Simulation summary

rutile titanium(IV) oxide, uniaxial [001] strain of +1.2% by GFN1-xTB (tight binding) -> energy relative to the unstrained cell 1.013 meV/atom, uniaxial stress, positive in tension 2.858 GPa
Ni3PdSiGe3 (Pm), uniaxial [100] strain of +3.6% by MACE-MPA-0 (machine-learned potential) -> energy relative to the unstrained cell 5.207 meV/atom, uniaxial stress, positive in tension 3.229 GPa
PbSnO2 (Cmc21), +3% (001) biaxial strain by vdW-DF-C09 -> energy relative to the unstrained cell 10.67 meV/atom, mean in-plane stress, positive in tension 3.028 GPa
antimony sulphoiodide (Pnma), +1.5% shear deformation between [010] and [100] by LDA -> energy relative to the unstrained cell 0.266 meV/atom, shear stress 0.204 GPa